Q: What does LAK on r2SCAN geometries give for a Ga atom (bonded to 4 O; 3.78 Å from the defect) at an O vacancy holding one H (charge -1; as H on metal; the missing O was bonded to 1 In, 1 Ga and 1 Zn; nearest metals Ga at 1.6 Å, In at 1.9 Å, Zn at 1.9 Å, Ga at 3.2 Å and In at 3.5 Å) in melt-quenched amorphous InGaZnO4 (quench rate 3 K/ps) (remark: such values missed their lab check; a learned potential made the glass; metals trap two of the electrons, and in HSE06 such forms are almost never as stable as charge +1; includes a lasting rearrangement of the glass)?
A: The ⁷¹Ga QCC (C_Q) is 24.6 MHz.

Q: What does TASK give for oxygen interstitial close to the amorphous Al2O3/amorphous InGaZn4O7 interface (at a depth of 5.7 Å in amorphous InGaZn4O7 from interface 1, bonded to 1 Ga + 2 Zn for q = +1 and to 3 Ga for q = -2) (remark: one site in one model; the glass itself may hold the carrier; includes a wider rearrangement of the stack; the defect moves or rebonds away from this site; not converged with the cell's size; its depth differs with its charge; the same calculation in HSE06 missed its lab check)?
A: The 0/-2 trap level above the valence band edge of amorphous InGaZn4O7 is 0.62 eV.

Q: What does a mean-field microkinetic model on rev-vdW-DF2 (worse than guessing on published processes) give for thermal ALD of Mo5Si3 on Si-terminated Mo5Si3(110) from Mo(C6H6)2, then SiH2Cl2 (doses: 10 Pa for 2 s then 100 Pa for 10 s, with 5 s purges) (remark: this model missed its lab check; the model has no sink for the precursor's carbon, so any that stays limits growth; some by-products' volatility is assumed; no growth of Mo5Si3, with solid SiC favoured; that may be false, as this functional puts deposition too far uphill; the lack of growth may be false, as a ligand can't leave in the model)?
A: The net number of Mo atoms deposited per unit area per cycle at 200 °C is 0.00 atoms/nm² and the net number of Si atoms deposited per unit area per cycle at 200 °C is 0.00 atoms/nm².

Q: What does HSE06 give for a pair made of gallium on the zirconium site and niobium on the zirconium site (Ga_Zr–Nb_Zr) in monoclinic ZrO2 (space group P2_1/c, no. 14) (charge -1, spin 1/2, about C1 symmetry, nucleus: O with 1 Nb at 2.00 Å and 2 Zr at 2.10 to 2.14 Å, 2.0 Å from the atom with the most spin)?
A: The smallest-magnitude principal value of the ¹⁷O hyperfine tensor is -3.09 MHz, the ¹⁷O principal hyperfine coupling constant (middle by magnitude) is 5.87 MHz, the principal component of A(¹⁷O) with the largest absolute value is 9.38 MHz and the core contribution to the ¹⁷O Fermi contact term is 0.16 MHz.

Task: estimate the HISS result for As on Ga's site near the interface of Al2O3 on cation-terminated In0.5Ga0.5As(001) (6.5 Å into the In0.5Ga0.5As from interface 1, the upper cation-terminated (001) face of In0.5Ga0.5As against Al2O3, at a site bonded to 4 As) (remark: one site in one model; shallow levels aren't counted).
Answer: thermodynamically stable charge state for EF at the In0.5Ga0.5As valence band maximum 1 e and most stable defect charge when the Fermi energy is at the bottom of the In0.5Ga0.5As conduction band 0.00 e

Q: What does r2SCAN give for an O atom (bonded to 3 Ga; 3.77 Å from the defect) at an O vacancy holding one H (charge +1; as H on metal; the missing O was bonded to 2 Ga and 1 Zn; nearest metals Ga at 2.0 Å, Ga at 2.0 Å, Zn at 2.6 Å, Ga at 3.1 Å and Ga at 3.3 Å) in amorphous Ga-Zn oxide (Ga:Zn = 5:1) (remark: such values missed their lab check; a learned potential made the glass)?
A: The C_Q(¹⁷O) is 5.52 MHz and the quadrupolar asymmetry is 0.23.

Task: estimate the r2SCAN+rVV10 result for the band of the symmetric Si-Cl stretch of Cl bonded to Si (one mode per cell) at the reacting site after the step SiH2Cl2(g) → SiHCl2* + H* (at the two atoms of one dimer (bare Si and bare C)) on clean 2×1-reconstructed Si(001) surface (cell area 2.4 nm²) (remark: the product may have lower forms).
Answer: average length of the stretching bonds 2.052 Å and longitudinal Cartesian force constant between the bonded atoms 13.9 eV/Å²

Task: estimate the PBE0-D3(BJ) on r2SCAN+rVV10 geometries result for the reaction Si-O + CH3OH → Si-OCH3 + H-O of one molecule with one Si-O bond in phosphosilicate glass with one P to eight Si (modelled as Si32P4O74) (at one 1.63 Å bond picked for a low transition state, with the attacked Si bonded to 4 O, and the leaving O to 1 P and 1 Si at an angle of 155° to the bond) (remark: barely checked against measurements; the glass is a bond-switching model; probably about 0.2 eV too low, to judge by coupled cluster on molecules).
Answer: energy of the activated complex relative to the free gas and the bare glass 0.35 eV and activation energy Ea from the lowest-energy pre-reaction state at the bond 0.80 eV